Simulation summary

crystal; space group; case; functional; N(E) within ~0.4 eV of E_F [states/eV per atom]
CoScH3; #63; neutral hydrogen vacancy (4-fold site), supercell size: 40 atoms; HSEsol; 0.113
In6AsSb5; #99; neutral antisite arsenic on the antimony sublattice (site 2 of 5), supercell size: 24 atoms; rMS-RPBEl; 0.414